## P6222 NbSi2(0001) on P-1 In4Sn3O12(001)
r2SCAN+rVV10 with HSE06 band edges results
remark: this method failed a lab check: a barrier's change between two metals on one substrate
φBn: -0.25 eV
φBp: 3.03 eV

## Fm-3m Rh(110) on F-43m SiGe(110)
r2SCAN+rVV10 with HSE06 band edges results
remark: this method failed a lab check: a barrier's change between two metals on one substrate
φBn: 0.74 eV
φBp: 0.27 eV

## film of TiGe2(111) (Fddd) on Ba2ZrS4(001) (I4/mmm)
r2SCAN+rVV10 with HSE06 band edges results
remark: this method failed a lab check: a barrier's change between two metals on one substrate
φBn: -0.62 eV
φBp: 1.98 eV

## film of ZrRu(111) (Pm-3m) on MoTe2(0001) (P6_3/mmc)
r2SCAN+rVV10 with HSE06 band edges results
remark: this method failed a lab check: a barrier's change between two metals on one substrate
φBn: 0.36 eV
φBp: 0.85 eV

## Pm-3m NiAl(110) on C2/m GaTe(20-1)
r2SCAN+rVV10 with HSE06 band edges results
remark: this method failed a lab check: a barrier's change between two metals on one substrate
φBn: 0.76 eV
φBp: 0.89 eV

## ScP/α-Ga2O3(11-20) metal-semiconductor junction
r2SCAN with HSE06 band edges results
remark: this method failed its lab check
φBn: 0.54 eV
φBp: 4.08 eV

## LaSi/Si(110) metal-semiconductor junction, with Ga segregated at the interface
r2SCAN with HSE06 band edges results
remark: this method failed its lab check
φBn: 0.56 eV
φBp: 0.56 eV

## P6/mmm TaB2(10-11) on C2/m Al2O3(100)
r2SCAN+rVV10 with HSE06 band edges results
remark: this method failed a lab check: a barrier's change between two metals on one substrate
φBn: 2.34 eV
φBp: 4.30 eV

## TaIr/InAs(001) metal-semiconductor junction
r2SCAN with HSE06 band edges results
remark: this method failed its lab check
φBn: -0.38 eV
φBp: 0.63 eV

## Cd(0001) on LaAlO3(10−10) (rhombohedral perovskite structure)
r2SCAN+rVV10 with HSE06 band edges results
φBn: 1.65 eV

## Lu3Si5/4H-SiC(0001) metal-semiconductor junction
r2SCAN with HSE06 band edges results
remark: this method failed its lab check
φBn: 1.20 eV
φBp: 1.94 eV

## a-B0.8Y0.2O1.5–GaN interface
r2SCAN with hybrid band edges results
remark: a learned potential made the glass; this method failed a lab check: barrier for electrons
conduction band lineup (insulator measured from the semiconductor): 3.799 eV

## P4/mmm TiAlN2(001) [rock salt (100)] on I4/mmm Ba2ZrO4(001)
r2SCAN+rVV10 with HSE06 band edges results
remark: this method failed a lab check: a barrier's change between two metals on one substrate
φBn: 0.05 eV
φBp: 4.56 eV

## ScB12/F-terminated diamond(001) metal-semiconductor junction
r2SCAN with HSE06 band edges results
remark: this method failed its lab check
φBn: 0.71 eV
φBp: 4.58 eV

## Cd(0001) on CaO(001) (rock salt structure)
r2SCAN+rVV10 with HSE06 band edges results
φBn: 2.85 eV

## Nb4N5/SiGe(110) metal-semiconductor junction
r2SCAN with HSE06 band edges results
remark: this method failed its lab check
φBn: 0.74 eV
φBp: 0.29 eV